Calculated properties

formula; space group; system; theory; volume [Å³ per atom]
Ba2Sr2AsBiO; No. 44; -; SevenNet-l3i5 (machine-learned potential); 33.9
MgAgAl4; No. 12; +2.4% isotropic strain within the (001) plane; EAM (force field); 17.9
SnHg3STe3; Pmm2; -; DFT-r2SCAN; 27.7
tetragonal manganese mononitride; -; +0.8% isotropic strain within the (001) plane; optPBE-vdW; 9.1